PBEsol+SOC predicts that a FeNb2(100) slab in I4/mcm (film thickness 6.0 Å) (remark: doubtful: it includes the strain energy of another functional's geometry) has a specific surface energy of 3.13 J/m2.